Computed values

rev-vdW-DF2 predicts that atomic H adsorbed on Al-terminated θ-CuAl2(001) precovered with 15.7 Al per nm² (supercell area of 1.46 nm²) has a sum of net atomic Bader charges over the adsorbate of -0.68 e, a ΔΦ_ads of 0.17 eV and a highest harmonic wavenumber of the adsorbate of 1763 1/cm.
rev-vdW-DF2 gives AlBrCl adsorbed on Al-terminated Al3Ti(110) a sum of net atomic Bader charges over the adsorbate of -0.73 e, a Δφ on adsorption at 1.4 nm² per adsorbate of 0.24 eV and a highest harmonic wavenumber of the adsorbate of 393 1/cm.
r2SCAN+rVV10 predicts that MeOH adsorbed on bare cubic TaN(100), distorted (not dissociated, surface concentration 0.65E14 cm-2) (remark: the thin slab distorts; the surface is metastable, as it has a lower form) has an adsorbate charge state from Bader charge analysis (net charge, electron gain negative) of 0.00 e and a change in work function on adsorption (ΔΦ) of -0.41 eV.
r2SCAN+rVV10 gives MoCl5 adsorbed on Si0.5Ge0.5(100)-(2×1), with one Cl on each dimer atom (coverage 0.82 per nm², intact) (remark: one random arrangement of the alloy) an adsorbate charge state from Bader charge analysis (net charge, electron gain negative) of -0.01 e, a vacuum level shift ΔE_vac due to adsorption of -0.31 eV and an unsigned net spin moment of the adsorbate by Hirshfeld population analysis of 0.99 μ_B.
rev-vdW-DF2 predicts that Ni(CH3CH(CH3)NCHCHNC(CH3)CH3)(iPr-dad) adsorbed on Al/Ni-terminated NiAl(110) (iPr-dad: 1,4-diisopropyl-1,4-diazabutadiene) has a sum of net atomic Bader charges over the adsorbate of -2.08 e, a Δφ on adsorption at 1.64 nm² per adsorbate of -1.55 eV and a highest harmonic wavenumber of the adsorbate of 3021 1/cm.
rev-vdW-DF2 gives Si(CH3)2(CHCH2) adsorbed on the Cu(111) surface a sum of net atomic Bader charges over the adsorbate of 0.01 e, a Δφ on adsorption at 0.9 nm² per adsorbate of -0.77 eV and a highest harmonic wavenumber of the adsorbate of 3084 1/cm.
r2SCAN+rVV10 gives H2O adsorbed on hydroxylated monoclinic HfO2(-111), with 2.3 terminal OH, 2.3 bridging OH and 2.3 H2O per nm² (not dissociated, surface concentration 0.76E14 cm-2) an adsorbate charge state from Bader charge analysis (net charge, electron gain negative) of 0.01 e and a vacuum level shift ΔE_vac due to adsorption of -0.17 eV.
r2SCAN+rVV10 gives PH3 adsorbed on amorphous InGaZnO4 with 6.9 OH per nm² (coverage 0.86 per nm², intact) (remark: one small patch, and a learned potential made the glass; the surface is metastable, as it has a lower form) an adsorbate charge state from Bader charge analysis (net charge, electron gain negative) of 0.10 e and a vacuum level shift ΔE_vac due to adsorption of -0.31 eV.
rev-vdW-DF2 gives adsorbed Mo(PF3)5 on silicon-terminated MoSi2(10-11) (hexagonal polymorph) a sum of net atomic Bader charges over the adsorbate of -0.25 e, a Δφ on adsorption at 1.78 nm² per adsorbate of 0.32 eV and a highest harmonic wavenumber of the adsorbate of 875 1/cm.
r2SCAN+rVV10 predicts that OH on θ = 0.5 ML O (threefold hollows, 2×1) on W(110) (not dissociated, surface concentration 0.88E14 cm-2) has an adsorbate charge state from Bader charge analysis (net charge, electron gain negative) of -0.62 e, a change in work function on adsorption (ΔΦ) of -0.34 eV and an unsigned net spin moment of the adsorbate by Hirshfeld population analysis of 0.00 μ_B.
r2SCAN+rVV10 predicts that SiCl4/monolayer MoS2, freestanding (not dissociated, surface concentration 0.72E14 cm-2) has an adsorbate charge state from Bader charge analysis (net charge, electron gain negative) of 0.00 e and a vacuum level shift ΔE_vac due to adsorption of -0.05 eV.
rev-vdW-DF2 predicts that CN adsorbed on Si-terminated ZrSi2(021) (axes c < a < b) has a sum of net atomic Bader charges over the adsorbate of -1.08 e, a Δφ on adsorption at 0.92 nm² per adsorbate of 0.22 eV and a highest harmonic wavenumber of the adsorbate of 1952 1/cm.
r2SCAN+rVV10 predicts that HF adsorbed on bare tetragonal SrTiO3(001), TiO2-ended (coverage 0.83 per nm², intact) (remark: the real surface's reconstruction is left out; at best metastable, as a reacted form is lower in r2SCAN+rVV10) has an adsorbate charge state from Bader charge analysis (net charge, electron gain negative) of -0.07 e and a vacuum level shift ΔE_vac due to adsorption of 0.58 eV.
r2SCAN+rVV10 gives MgCp2 adsorbed on amorphous Si3N4 with 4.3 NH2 and 4.3 NH per nm² (not dissociated, surface concentration 0.86E14 cm-2) (remark: partly dissociated, with a bond stretched by over 18%; one small patch, and a learned potential made the glass; the surface is metastable, as it has a lower form) an adsorbate charge state from Bader charge analysis (net charge, electron gain negative) of 0.06 e and a vacuum level shift ΔE_vac due to adsorption of 1.31 eV.
r2SCAN+rVV10 gives MeNH2 adsorbed on fluorinated α-Al2O3(0001), with 15.3 bridging F per nm² (not dissociated, surface concentration 0.73E14 cm-2) an adsorbate charge state from Bader charge analysis (net charge, electron gain negative) of 0.04 e and a vacuum level shift ΔE_vac due to adsorption of -0.47 eV.
r2SCAN+rVV10 predicts that CF3CH2OH on α-cristobalite SiO2(101) with 4.9 single silanols per nm² (not dissociated, surface concentration 0.61E14 cm-2) has an adsorbate charge state from Bader charge analysis (net charge, electron gain negative) of 0.00 e and a vacuum level shift ΔE_vac due to adsorption of -0.08 eV.